GGA-PBE run on Nb4CN3 (Cmmm), +4.5% shear strain between [001] and [100] finished: density of states within about 0.2 eV of the Fermi level = 0.414 states/eV per atom, energy relative to the unstrained cell = 15.47 meV/atom, shear stress = 9.931 GPa